Computed values

Formula  Symmetry  Case  Functional  Remark  Result
PdScLiGe  P-43m  under biaxial strain of -1% in the (111) plane  PET-MAD-S 1.6 (machine-learned potential)  -  average volume per atom 16.0 Å³/atom
WTa3S7Te  Pm  -  rev-vdW-DF2  -  calculated bandgap 0.00 eV
Ni15CoMn4  P4/mmm  -  r2SCAN  doubtful: it includes the strain energy of another functional's geometry  ΔHf -0.16 eV per atom
Sn3W2S2Se8  P3m1  -  rev-vdW-DF2  -  DOS within ~0.4 eV of EF 0.314 states/eV per atom